| crystal | space group | theory | bulk modulus [GPa] |
|---|---|---|---|
| GaAl₃Ba₂O₈ | P1, triclinic | DFT (PBEsol) | 81 |
| Co4HfTiSi4 | Cmmm | DFT (PBEsol) | 201 |